At the HSE06 level, Nb2 Re1 S3 Se3 (No. 8) shows a computed band gap of 0.00 eV.
According to r2SCAN, Ag2 Co1 S4 Sn1 (No. 82) (+0.5% biaxial strain parallel to (001)) has a highest spin magnetic moment among all atomic sites of 2.353 μB, a strain energy per atom of 0.173 meV/atom and an average in-plane stress (tensile positive) of 0.248 GPa.
According to HLE17, Cl1 Ge1 H3 (No. 36) (at p = 1 GPa) (remark: doubtful) has a m<sub>h</sub>* (harmonic average over directions) of 1.696 mₑ.
According to PBEsol, Al1 Au1 Pt1 Sc1 (No. 216) has a C44 of 15.38 GPa, a Poisson's ratio from the Hill-averaged bulk and shear moduli of 0.450, a polycrystalline longitudinal sound velocity of 3.840 km/s, a speed of sound (shear waves, polycrystal) of 1.155 km/s and a Debye characteristic temperature from elastic data of 153.9 K.
At the PBEsol level, Nb3 Ni4 Ru5 (No. 47) (-1% biaxial strain parallel to (100)) shows a density of electronic states g(E) within roughly 0.4 eV on either side of the Fermi level of 0.830 states/eV per atom, a strain energy per atom of 3.312 meV/atom and an average in-plane stress (tensile positive) of -4.077 GPa.
At the PET-OMat-S (machine-learned potential) level, Rb2PbSn2Se4 (C2/m) (remark: without LO-TO splitting) shows an ω<sub>max</sub>(Γ) of 188 cm-1.
At the r2SCAN level, a sheet of Re2S2SeTe shows a ΔE<sub>f</sub> of -0.27 eV/atom.
At the PBEsol level, ordered Ba<sub>2</sub>HgAs<sub>0.5</sub>P<sub>1.5</sub> (No. 1) (Cm-type order, 44% pairs of dissimilar atoms) (remark: doubtful: it relaxed to a cell whose proportions differ from the given one's by over 8%) shows a computed band gap of 0.25 eV.
At the optB88-vdW level, ScV2B6 (P6/mmm) (P6/mmm order with 42% unlike pairs) (remark: doubtful: it includes the strain energy of another functional's geometry) shows a ΔE<sub>f</sub> of -0.80 eV/atom.
According to r2SCAN+SOC, Br3 Cs1 Li2 (No. 115) has a ΔE<sub>f</sub> of -1.92 eV/atom.
At the r2SCAN level, Mo1 Nb4 Ti1 (No. 216) (in the TiV<sub>4</sub>Mo lattice) shows a bulk modulus of 382 GPa.
According to SevenNet-l3i5 (machine-learned potential), ordered In<sub>0.25</sub>Ga<sub>0.25</sub>Al<sub>0.5</sub>Sb (No. 160) has a volume of 31.7 Å³ per atom.
At the PBEsol level, Au2 Mn1 Sn1 (No. 225) shows a density of electronic states g(E) within roughly 0.2 eV on either side of the Fermi level of 0.314 states/eV per atom, an average electron speed at the Fermi level of 7.837 10⁵ m/s, a spin polarization near E<sub>F</sub> of -36.80 %, a C11 of 107.2 GPa, a C12 of 116.7 GPa and a C44 of 33.38 GPa.
According to PET-OMat-S (machine-learned potential), Co1 Ni1 Ta1 Ti1 (No. 216) has a ΔE<sub>f</sub> of -0.23 eV/atom.
At the BEEF-vdW level, Mg1 Pb1 Sn2 Te4 (No. 10) (in the MgSn<sub>2</sub>CdTe<sub>4</sub> lattice) (remark: doubtful: so small a gap may close between the k-points) shows a computed band gap of 0.03 eV.
According to HLE17, C<sub>18</sub>H<sub>14</sub>N<sub>2</sub>O<sub>2</sub>Te<sub>2</sub> (No. 14) (remark: doubtful) has a m<sub>h</sub>* (harmonic average over directions) of 3.783 mₑ.
According to r2SCAN, Al2 Ir1 Mn2 Pt1 Ru2 (No. 115) (in the Mn<sub>2</sub>IrCo<sub>2</sub>PtAl<sub>2</sub> lattice) has a bulk modulus of 275 GPa.
According to r2SCAN+SOC, Au4 Ca1 Pt2 (No. 139) (uniaxially strained by -2.4% along [110]) has a density of electronic states g(E) within roughly 0.2 eV on either side of the Fermi level of 0.392 states/eV per atom.
According to rVV10, C9H6AuClN3PS3 (P-1) (at 2 GPa) (remark: doubtful: two programs disagree under rVV10) has a conduction-band effective mass of 4.61 mₑ.
According to r2SCAN+D4, C2HCl5 (Pnma) (at 0.5 GPa) has a volume of 20.3 Å³ per atom.
At the r2SCAN level, Ga1 Ni2 Pt1 Sc4 (No. 166) shows a density of electronic states g(E) within roughly 0.2 eV on either side of the Fermi level of 0.596 states/eV per atom, a polycrystalline shear modulus in the Voigt-Reuss-Hill approximation of 46.56 GPa, an aggregate Young's modulus Y (VRH) of 123.2 GPa, a C11 of 184.0 GPa, a C12 of 86.23 GPa and a C13 of 78.24 GPa.
According to EAM (force field), Fe7 Ni1 (No. 47) (-0.75% biaxial strain parallel to (001)) has a volume of 11.3 Å³ per atom.
According to r2SCAN, Ag3CuBr8 (R-3m) (at 1 GPa) has a ΔV/V of -2.145 %.
According to MACE-MPA-0 (machine-learned potential), PuGe2 (P6/mmm) (remark: not the ground state) has a C44 of 50.15 GPa, a Poisson's ratio from the Hill-averaged bulk and shear moduli of 0.377, a polycrystalline longitudinal sound velocity of 3.400 km/s, a speed of sound (shear waves, polycrystal) of 1.510 km/s and a Debye characteristic temperature from elastic data of 182.9 K.
At the WC level, Pb3SnSe3Te (Amm2) shows a volume of 29.7 Å³ per atom.
According to MACE-MPA-0 (machine-learned potential), Co3 Pd1 (No. 187) has a polycrystalline shear modulus in the Voigt-Reuss-Hill approximation of 86.74 GPa, an aggregate Young's modulus Y (VRH) of 225.9 GPa, a C11 of 322.9 GPa, a C12 of 147.2 GPa, a C13 of 104.4 GPa and a C33 of 354.9 GPa.
At the PBEsol level, Gd3SnO (Pm-3m) shows a computed band gap of 0.00 eV.
According to HSE06, ordered Mg<sub>0.5</sub>Cd<sub>0.5</sub>S<sub>0.5</sub>Te<sub>0.5</sub> (No. 160) has a computed direct gap E<sub>g</sub>,dir of 1.214 eV.
According to LDA, ordered BiSbTe<sub>1.5</sub>S<sub>1.5</sub> (No. 6) has a computed band gap of 0.16 eV.
At the vdW-DF2 level, Co2 Fe1 Mn1 Ni1 (No. 42) (-1.2% biaxial strain parallel to (001)) shows a computed band gap of 0.00 eV.
According to MN12-SX, Ba1 Bi1 O3 (No. 221) (at p = 16 GPa) has a density of electronic states g(E) within roughly 0.2 eV on either side of the Fermi level of 0.111 states/eV per atom.
According to HSE06+D3, SnSc6Te10 (R-3m) (-1.5% biaxial strain in the (0001) plane) has a lattice parameter a of 4.100 Å, a c-axis lattice parameter of 104.5 Å, a calculated density of 5.449 g/cc, a mean nearest-neighbour distance of 2.888 Å, a shortest Sn–neighbor distance in the first coordination shell of 3.096 Å and a maximum distance from Sn to its first-shell neighbors of 3.096 Å.